Formula; Symmetry; Case; Method; Softest optical mode frequency at q = 0 (negative if unstable) [1/cm]
wurtzite ZnSe; P6_3mc; -; PBEsol; 53.35
Ti2VCN2; P3m1; -; PET-OMAD-S (machine-learned potential); 169.2
WMoSi4; Cmmm; +3% biaxial strain in the (100) plane; PBEsol; 159.5
Ge2Ga2S5; P-3m1; -; LDA; -80.65
Al2SeS; -; nanosheet; optB88-vdW; 78.11
NiCu3; Pm-3m; -; LDA; 195.6
YInN2; P4/nmm; -; r2SCAN; 95.98
NiSi; Pmmn; -0.75% uniaxial strain along [100]; PET-OMat-S (machine-learned potential); 183.7
Mg2Cd2Se3Te; P3m1; +2.4% biaxial strain in the (0001) plane; SevenNet-0+D3(BJ) (machine-learned potential); 28.18
Sn3Si5; P-43m; on the lattice of Si5Ge3; PBEsol; -48.34
AuInTe2; -; sheet; PET-OMAD-S (machine-learned potential); 18.04
ScNbO4; Cmmm; -; MACE-MPA-0 (machine-learned potential); -143.6
NiFe2; I4/mmm; -; PET-OMat-S (machine-learned potential); 150.8
TaHf2VC2; Cm; -; PET-OMAD-S (machine-learned potential); 113.9
HfZrSe4; C2/m; +2.25% shear strain between [010] and [001]; PET-OMat-S+D3(BJ) (machine-learned potential); 63.06
Ru5NiGe3Si3; Imm2; -; SevenNet-l3i5 (machine-learned potential); 59.12